{"formula": "triclinic WMoS8", "sg": "P1", "xc": "r2SCAN+rVV10", "bulk elastic modulus [GPa]": 27}
{"formula": "tetragonal Y4MgIrSi2", "sg": "I4/mcm", "case": "(100) facet", "xc": "DFT-r2SCAN", "work function [eV]": 3.58}
{"formula": "cubic Cs2SrFe12O20", "sg": "Fm-3", "xc": "r2SCAN+U", "net magnetic moment μ [μB/atom]": 0.00}
{"formula": "tetragonal NdCrAsO", "sg": "P4/nmm", "xc": "DFT-HSE06", "remark": "4f levels left out", "computed band gap [eV]": 0.00}